DFT results

Platinum at the nickel position in CsCl-type AlNi was studied in RPBE (remark: not checked against measurements), where its isotropic principal value of the elastic dipole (positive if it expands the crystal) equals 5.4 eV.

Within PBEsol (partly with r2SCAN force constants) + T-matrix and Boltzmann transport, vanadium at the gallium position in zinc-blende GaP [F-43m] (neutral charge state, spin moment 2 μB, defect density 1×10²⁰ cm⁻³) (remark: the same calculation in r2SCAN missed its lab check; leaves out scattering by the defect's spin or reorientation; from a small supercell, whose images affect the defect strongly) is found to have a lattice thermal conductivity at 200 K of 83.2 W/(m K), a lattice thermal conductivity at 400 K of 43.5 W/(m K) and a lattice thermal conductivity at 600 K of 29.0 W/(m K).

Within r2SCAN+rVV10, tricarbonyl(2,3-dimethylbutadiene)ruthenium adsorbed on a full inhibitor layer of pyridine (bound by pyridine → C5H4N* + ½ H2; 4.5 per nm²) on bare TiN(100) (1.78 nm² cell) (remark: not checked against measurements; its electronic state is in doubt) is found to have a molecular adsorption energy (negative if bound) of -0.52 eV.

Within DD-r2SCAN, the phosphorus–oxygen complex (P(Si)–O(N)) in β-N4Si3 [P63/m] (lowest-energy configuration for each charge state) (remark: not checked against measurements) is found to have a relaxation volume (charge 0) of 0.0 Å³, a slope of the formation energy with tensile biaxial strain in the (001) plane (charge 0) of -114 meV/%, a slope of the formation energy with tensile strain under uniaxial stress along [100] (charge 0, minimum over orientations) of -67 meV/% and a slope of the formation energy with tensile strain under uniaxial stress along [100] (charge 0, maximum over orientations) of 16 meV/%.